DFT results

- F-43m 3C-SiC with Ge impurities filling 3.7% of the C sites (N_Ge = 1.8×10²¹ cm⁻³), periodic array of neutral dopants, at the undoped r2SCAN lattice, no spin-orbit coupling: TASK on r2SCAN geometries (remark: not checked against measurements; the valence band edge is ill-defined) calculated mean energy of the Ge p level in the gap (above the valence band edge) 0.36 eV, calculated bottom of the Ge p level in the gap (above the valence band edge) -0.46 eV, calculated top of the Ge p level in the gap (above the valence band edge) 0.85 eV, electron filling of the germanium p level in the bandgap 100 %, share on Ge of the Ge p level in the gap 28 %
- F-43m 3C-SiC with Ge impurities filling 3.12% of the C sites (N_Ge = 1.5×10²¹ cm⁻³), periodic array of neutral dopants, at the undoped r2SCAN lattice, no spin-orbit coupling: LAK on r2SCAN geometries (remark: not checked against measurements; the valence band edge is ill-defined) calculated mean energy of the Ge p level in the gap (above the valence band edge) 0.14 eV, calculated bottom of the Ge p level in the gap (above the valence band edge) -0.15 eV, calculated top of the Ge p level in the gap (above the valence band edge) 0.43 eV, electron filling of the germanium p level in the bandgap 100 %, share on Ge of the Ge p level in the gap 27 %